Calculated properties

scandium cobalt silicide (Sc2Co3Si) in P63/mmc, no. 194 | r2SCAN | bulk modulus: 168 GPa
C12H24N2Te2 in P-1, no. 2 | LDA | theoretical band gap: 0.96 eV